compound & method & remark & result \\
\hline
monolayer GeSe supported on In(001) & r2SCAN+rVV10 with HSE06 band edges & this method failed a lab check: a barrier's change between two contacts, against spectra & electron barrier 0.741 eV; hole barrier 1.13 eV \\
I4/mmm Sr4As2O(001) on R-3m Bi2Se3(0001) & r2SCAN+rVV10 & - & work of separation 0.58 J/m²; shortest distance across 3.22 Å; interface dipole -1.35 eV \\
CuGa2 on AlGaN2(0001) & r2SCAN with HSE06 band edges & this method failed its lab check & electron barrier 2.20 eV; hole barrier 1.98 eV \\
monolayer BiOCl supported on ZrC(100) & r2SCAN+rVV10 with HSE06 band edges & this method failed a lab check: a barrier's change between two contacts, against spectra & hole barrier 3.847 eV \\
film of cubic Ir(111) on InSe(0001) (P$\bar{6}$m2) & r2SCAN+rVV10 with HSE06 band edges & this method failed a lab check: a barrier's change between two metals on one substrate & electron barrier 0.11 eV; hole barrier 0.99 eV \\
tetragonal Zr$_5$Te$_4$(100) on cubic SiGe(110) & r2SCAN+rVV10 & this method failed a lab check: work of separation & work of separation 1.34 J/m² \\
Pm-3m ScPd3(100) on I41/amd WB(001) & r2SCAN+rVV10 & - & work of separation 3.77 J/m²; shortest distance across 2.04 Å; contact potential 0.08 eV \\
film of hexagonal Tb(0001) on cubic GeTe(111) & r2SCAN+rVV10 with HSE06 band edges & this method failed a lab check: a barrier's change between two metals on one substrate; 4f levels left out & electron barrier 0.15 eV; hole barrier 0.13 eV \\
amorphous Hf0.5Ti0.5O1.45N0.36 on GaN & r2SCAN with hybrid band edges & a learned potential made the glass & hole barrier 0.034 eV \\
rhombohedral CrBr$_3$(0001) on orthorhombic FeSe$_2$(001) & r2SCAN+rVV10 & - & work of separation 0.57 J/m²; shortest distance across 3.44 Å; interface dipole 0.21 eV \\
junction between Sr$_{0.5}$Pb$_{0.5}$Zr$_{0.5}$Hf$_{0.5}$O$_3$ and KNbO$_3$ on a (001) KNbO$_3$ substrate & a dielectric-dependent hybrid + spin-orbit coupling & this method failed a lab check: barrier for electrons & electron barrier from the first layer into the second -1.831 eV \\
cubic YB$_{12}$(100) on tetragonal SrTiN$_2$(001) & r2SCAN+rVV10 & - & shortest distance across 1.46 Å; interface dipole 4.13 eV \\
W$_3$Ta on a-Al$_2$O$_3$ & DFT (r2SCAN) & a learned potential made the glass; this method failed a lab check: effective work function on HfO₂ & effective work function 4.027 eV \\
junction between GaAs and GaAs$_{0.375}$P$_{0.25}$Sb$_{0.375}$ on a (001) GaAs substrate & HSE06 + spin-orbit coupling & - & electron barrier from the first layer into the second 0.245 eV; hole barrier from the first layer into the second -0.433 eV; calculated first layer's gap 1.304 eV; calculated second layer's gap 1.116 eV \\
Cu alloyed with V (T = 450 K) & DFT (r2SCAN) & - & free energy of segregation to grain boundaries -0.337 eV; segregation energy at the deepest site -0.405 eV; volume added per dissolved atom 3.911 Å³ \\
Zn0.3125Mg0.6875S0.25Se0.75/Ge on Ge(110) & HSE06 + spin-orbit coupling & this method failed a lab check: barrier for electrons & electron barrier from the first layer into the second -0.237 eV \\